DFT-r2SCAN gives Sr4RhCu3 [Pmm2] a C11 of 62.0 GPa, a C12 of 19.1 GPa, a C13 of 24.9 GPa, a C22 of 54.2 GPa, a C23 of 24.4 GPa and a C33 of 37.2 GPa. DFT-r2SCAN gives Ca3Sm2UP6 [C2/m] an E_form of -1.5 eV/atom. DFT-r2SCAN gives U6Ni [I4/mcm] a mean Bader atomic volume of uranium of 20.1 Å³ and a mean Bader atomic volume of nickel of 13.6 Å³. DFT-r2SCAN gives Bi3IrO7 [P-1] a mean Bader atomic volume of bismuth of 18.6 Å³, a mean Bader atomic volume of iridium of 11.9 Å³ and a mean Bader atomic volume of oxygen of 13.1 Å³. DFT-r2SCAN predicts that Sc2Pd4In3 [P-3m1] has an ε′(633 nm) of -2.0 and an imaginary permittivity ε″ at 633 nm of 11. DFT-HSE06 gives CaY2O4 [Pnma] a computed band gap of 5.3 eV. DFT-r2SCAN gives Y3CuSn2 [Pnma] an average Y Bader charge of 1.56 e, an average Cu Bader charge of -1.08 e and an average Sn Bader charge of -1.80 e. DFT-r2SCAN predicts that V3Sn [Pm-3n] has an electric field gradient Vzz at V of -2.77 ×10²¹ V/m², a quadrupole asymmetry parameter for vanadium of 0.45, an absolute value of eQV_zz/h at the vanadium nucleus of 3.48 MHz, a position of the highest-frequency peak in the vanadium NQR spectrum of 0.730 MHz, an electric field gradient Vzz at Sn of 2.90 ×10²¹ V/m² and a quadrupole asymmetry parameter for tin of 0.00.